{"formula": "Si(001)/SiO2/HfO2 (model 2)", "case": "Si dangling bond (backed by two Si and one O) with added F (charge 0; at the Si/SiO2 interface at the channel's lower face; nearest its centre are Si at 0.8 Å, F at 0.8 Å and O at 2.0 Å) in a stack", "xc": "PBEsol on HSE06 geometries", "remark": "atoms' shifts narrowly missed their lab check; one small model of the interface", "defect-induced initial-state Si 2p core-level shift for one atom 3.8 Å from the defect center [eV]": 0.03, "defect-induced initial-state Si 2p core-level shift for one atom 3.9 Å from the defect center [eV]": 0.02, "average initial-state Si 2p BE shift due to the defect for 2 atoms 4.1 Å from its center [eV]": 0.01, "defect-induced initial-state O 1s core-level shift for one atom 4.1 Å from the defect center [eV]": 0.01, "defect-induced initial-state O 1s core-level shift for one atom 4.2 Å from the defect center [eV]": -0.04, "average initial-state Si 2p BE shift due to the defect for 2 atoms 4.3 Å from its center [eV]": 0.02}
{"formula": "structurally distorted (100)-oriented cubic TaN with a bare surface", "case": "C atom (bonded to 3 H and In) of intact adsorbed InMe3, coverage 0.65 per nm²", "xc": "r²SCAN ΔSCF on r²SCAN+rVV10 geometries", "remark": "not checked against measurements; the thin slab distorts; the surface is metastable, as it has a lower form; the slab is probably too thin, so it may be 0.4 eV off; at best metastable, as a reacted form is lower", "work-function-corrected C 1s BE shift (adsorbate-free surface Φ added) relative to C coordinated to 3 H and one In in trimethylindium (TMI) vapor [eV]": -1.61, "initial-state part of the C 1s shift (relative to C bonded to 3 H and In in gaseous InMe3, after adding the adsorbate-free surface's work function) [eV]": 0.53, "final-state (screening) part of the C 1s shift (relative to C bonded to 3 H and In in gaseous InMe3, after adding the adsorbate-free surface's work function) [eV]": -2.14}
{"formula": "amorphous Ga-Zn oxide (Ga:Zn = 2:1)", "case": "O atom (bonded to 2 Ga and 1 Zn at 1.83 to 1.99 Å), defect-free, quenched sample 6", "xc": "DFT-r2SCAN", "remark": "such values missed their lab check; a learned potential made the glass", "oxygen-17 quadrupolar coupling C_Q [MHz]": 5.91, "EFG asymmetry parameter η": 0.06}
{"formula": "clean Ir(111)", "case": "ordered monolayer of the carboxylic acid C12H25NO2 (R-COOH → RCOO* + ½ H2, R = 11-aminoundecyl), 4.49 molecules per nm², 2 per cell", "xc": "optB88-vdW on rev-vdW-DF2 geometries", "remark": "this kind of calculation missed its lab check; such changes were mostly too negative; noisy by about 0.05 eV", "change in work function after coating (Δφ) [eV]": -2.30}
{"formula": "H interstitial in amorphous In-Ga-O (In:Ga = 3:1)", "case": "charge -1, with H bonded to Ga at 1.57 Å, In at 2.37 Å, and 2.61 Å from the nearest O", "xc": "DFT-r2SCAN", "remark": "a learned potential made the glass; this method's wavenumbers just missed their lab check", "highest hydrogen mode frequency, harmonic [cm⁻¹]": 1874, "Bader charge of H [e]": -0.43}
{"formula": "hydroxylated α-cristobalite SiO2(101) (single silanols, 4.9 OH/nm²)", "case": "band of the bend of CH bonded to two C and Hf (mixed with the Si-O stretch of OH bonded to Si; the 4th highest in wavenumber of 5 such; 5 modes per cell) at the reacting site after the step O-Hf(C5H5)2Cl* + H2O → O-Hf(C5H5)2(OH)* + HCl (earlier: HfCp2Cl2 binds at O-H and loses Cl as HCl), 1.6 nm² cell", "xc": "DFT-PBEsol", "remark": "not checked against measurements; another conformer than in r2SCAN+rVV10; the product may have lower forms; rough, from few k-points", "infrared intensity per cell, sum of the two in-plane polarizations [km/mol]": 240}
{"formula": "aqueous-phase Zn–O bond scission by H3PO4 in the Zn(OH)(H2O)2–OSn(OH)3 cluster model of In-, Ga-, Zn- or Sn-based oxides (IGZO, ITO, etc.)", "case": "3 further explicit waters, etchant at 1 mol/L, a path on which the metal first binds the new group", "xc": "ωB97M-V/SMD//B3LYP-D4", "remark": "this method missed its lab check; a structure keeps a stray imaginary mode; includes the metal's uptake of water; the metal may hold too few waters; forms with a further bridge, which can be much lower, were left out", "Gibbs free energy of the first transition state (Zn-O bond formation) relative to the separated reactants at 25 °C [kJ/mol]": -125.7}
{"formula": "the reaction NiCp(NO)* → Ni(NO)* + (Cp)* on Ni-terminated δ-Ni2Si(100) (axes b < a < c) precovered with 2.9 N(CH3)2 per nm²", "case": "1.05 nm² cell", "xc": "r²SCAN+rVV10//rev-vdW-DF2", "remark": "the same calculation in rev-vdW-DF2 missed its lab check on clean surfaces' barriers; the barrier may be too high, as the path starts above the reactants' lowest state; the layer rearranges into a higher form than its reference, and a lower one may exist; a lower path, on which other bonds change too, may exist", "Ea,app (from the gas-phase reactant) [eV]": -1.11, "ΔΔE_TS (covered − clean, each vs. gas phase) [eV]": 0.96}
{"formula": "rutile (titania)", "case": "defect pair of a Mg substitutional on Ti and H in an interstitial position, charge 0, spin 1/2, about C1 symmetry, nucleus: Ti with 6 O at 1.84 to 2.09 Å, 2.09 Å from the atom with the most spin", "xc": "PBEsol on HSE06 geometries", "remark": "this charge is never the stable one", "⁴⁷Ti isotropic hyperfine coupling constant [MHz]": 2.29, "⁴⁷Ti anisotropic hyperfine coupling b (A∥ = a + 2b) [MHz]": -0.11, "nuclear quadrupole coupling constant CQ of ⁴⁷Ti [MHz]": -20.1, "net unpaired spin inside the atomic Voronoi polyhedron [electrons]": -0.018}
{"formula": "breaking by HF2⁻ in the presence of NH4⁺, in water, of the Si-Si bond of an edge Si(OH)2-Si on a ten-atom silicon cage capped with H (a (100)-face cluster model of silicon)", "case": "3 further explicit waters, etchant at 1 mol/L, its parts already together, associative path", "xc": "ωB97M-V/SMD//B3LYP-D4", "remark": "this method missed its lab check", "ΔG‡ at 25 °C (maximum rise in G from the reactants or any prior minimum) [kJ/mol]": 48.4, "log10 of the Eyring rate constant per bond (s⁻¹) at 25 °C and 1 M preassociated etchant": 4.3}
{"formula": "amorphous Ga2O3", "case": "O atom (bonded to 3 Ga; 3.31 Å from the defect) at an O vacancy holding one H (charge -1; as H on metal; the missing O was bonded to 3 Ga; nearest metals Ga at 1.6 Å, Ga at 1.9 Å, Ga at 2.1 Å, Ga at 3.2 Å and Ga at 3.4 Å)", "xc": "HSE06 on r²SCAN geometries", "remark": "such values missed their lab check; a learned potential made the glass; metals trap two of the electrons", "oxygen-17 quadrupolar coupling C_Q [MHz]": 6.14}
{"formula": "dissociation of adsorbed SiHN(CH3)2 to adsorbed N(CH3)2 and SiH on Sc/Si-terminated ScSi(010) (c < a < b setting)", "xc": "optB88-vdW//rev-vdW-DF2", "remark": "not checked against measurements", "ΔrE for separately adsorbed species [eV]": -0.46}
{"formula": "amorphous In-Ga oxide (In:Ga = 2:1)", "case": "Ga atom (with a share of the trapped electrons; neighbours O at 1.86, 1.91 and 1.98 Å; nearest metal In at 2.62 Å; 2.75 Å from the defect) at an O vacancy holding one H (charge -1; as H on metal; the missing O was bonded to 2 In and 1 Ga; nearest metals In at 1.9 Å, In at 2.0 Å, Ga at 2.8 Å, In at 3.4 Å and In at 3.4 Å)", "xc": "DFT-r2SCAN", "remark": "not checked against measurements; a learned potential made the glass; it may ionize in a larger cell; metals trap two of the electrons, and in HSE06 such forms are almost never as stable as charge +1; includes a lasting rearrangement of the glass; without the cell's charged background, about 0.2 eV higher per unit of positive charge; with the core hole its sign may differ", "initial-state Ga 1s binding energy relative to the average for gallium in the defect-free film [eV]": -0.19, "Ga 1s BE shift (initial state only, same atom, defective minus pristine) [eV]": -0.21}
{"formula": "the reactant complex of the gas-phase ligand exchange ZrF4 + SiH(CH3)3 → ZrHF3 + SiF(CH3)3", "case": "singlet", "xc": "PBE0-D3(BJ)//ωB97X-D3(BJ)", "remark": "not checked against measurements", "H_rel (298 K, separated reactants as zero) [kJ/mol]": -29.3}
{"formula": "HCOOH(ads) on CH2CHCHCH2-precovered Mo(110) with a CH2CHCHCH2 areal density of 1.8 × 10^14 cm⁻²", "case": "1.12 nm² cell", "xc": "rev-vdW-DF2", "remark": "the layer has a lower arrangement that the search missed", "q_ads (Bader) [e]": -1.06, "adsorbate-induced work function change [eV]": -0.23, "maximum harmonic vibrational wavenumber of the adsorbate [cm⁻¹]": 3465}
{"formula": "hexagonal Ti2AlC", "sg": "P63/mmc", "case": "Be substitutional on Ti", "xc": "PBEsol on r²SCAN geometries", "remark": "not checked against measurements", "defect formation energy of dissolved Be, chemical potentials fixed by bulk Be and bulk Ti [eV]": 2.89}
{"formula": "exchange reaction AlF3(g) + SiCl(CH3)3(g) → AlClF2(g) + SiF(CH3)3(g)", "xc": "PW6B95-D3(BJ)//ωB97X-D3(BJ)", "remark": "not checked against measurements; the saddle lies below the separated products", "activation enthalpy at 298 K relative to the separated reactants on the singlet surface [kJ/mol]": -28.5}
{"formula": "Te adatom defect in free-standing monolayer WSe2 (2H phase)", "xc": "r²SCAN+rVV10", "remark": "such values missed their lab check", "(0/-) CTL above the VBM [eV]": 1.87, "(0/-) CTL below the CBM [eV]": -0.17, "charge-state transition energy E(0/-1) on the absolute vacuum scale [eV]": -3.47}
{"formula": "one Cr atom on suspended single-layer 1H-WS2 with two adjacent S2 double vacancies, each an empty column", "case": "at the transition state for passing through", "xc": "r²SCAN+rVV10", "Hirshfeld spin population of Cr, N↑ − N↓ [μB]": 1.71, "total magnetic moment [μB]": 2}
{"formula": "clean Al(111)", "case": "ordered monolayer of the carboxylic acid C12H24O3 (R-COOH → RCOO* + ½ H2, R = 11-hydroxyundecyl), 4.84 molecules per nm², 1 per cell", "xc": "rev-vdW-DF2", "remark": "this kind of calculation missed its lab check; such changes were mostly too negative; a thicker slab binds a little more weakly; its size may be too small, as electrons may leak into the layer", "change in work function after coating (Δφ) [eV]": -2.46}
{"formula": "Sb in place of one Si atom 5.0 Å below the Si/Ti-terminated TiSi(210) surface", "case": "axes b < c < a", "xc": "RPBE on rescaled rev-vdW-DF2 geometries", "remark": "the same calculation in rev-vdW-DF2 missed its lab check on pure metals", "formation energy of substitutional Sb at the Si site relative to SbH3(g) − 3/2 H2(g) and Si(s) [eV]": 0.92}
{"formula": "HfZrO4 (HZO)", "sg": "Pc", "case": "defect pair of a Mg substitutional on Hf and an Y substitutional on Zr, an ordered alloy, in its lowest form at each charge", "xc": "DFT-HSE06", "remark": "the pair may not be bound; not checked against measurements", "lowest of the three principal elastic dipole components, charge -3, Fermi level pinned to the VBM (positive = lattice dilation) [eV]": 6.1, "middle eigenvalue of the elastic dipole tensor, charge state -3, EF at the valence band maximum (positive for lattice expansion) [eV]": 16.4, "largest principal value of the elastic dipole tensor in charge state -3 with the Fermi level at the VBM (positive for lattice expansion) [eV]": 18.9}
{"formula": "clean GaN(10-10) surface", "case": "surface Ga atom (bonded to 3 N, and to O of the adsorbate; 0.1 Å below the adsorbate-free surface's top heavy atom) beside intact adsorbed hexafluoroacetylacetone (enol), coverage 1.01 per nm²", "xc": "HSE06 ΔSCF on r²SCAN+rVV10 geometries", "remark": "its lab check passed, but had no case like this; its calibration, in a metal, may not carry over; at best metastable, as a reacted form is lower", "Ga 2p3/2 core ionization energy (relative to the vacuum level of the surface with no adsorbate, calibrated using one experimental peak) [eV]": 1122.01}
{"formula": "ZnF2(110) with one added ZnF2 unit", "case": "ligand transfer F* + SiHCl(CH3)2 → Cl* + SiHF(CH3)2, which hands Cl to the added Zn atom (originally bonded to 5 F), 1.65 nm² cell", "xc": "RPBE//r²SCAN+rVV10", "remark": "not checked against measurements", "energy of the deepest well located, relative to the separated reactants [eV]": -0.98}